DFT results

Calculations on Ag substituting for Cu in La3CuSnS7 (P63) (1 in 4) with PET-OMat-S (machine-learned potential) yield an energy of substitution of 0.4 eV.
With r²SCAN+rVV10, we obtain for an As-for-S substitution (As_S) in MoSCl3 (P-1, #2) (substitution level 1/8) (remark: doubtful: it includes the strain energy of another functional's geometry) an energy of substitution of 0.8 eV.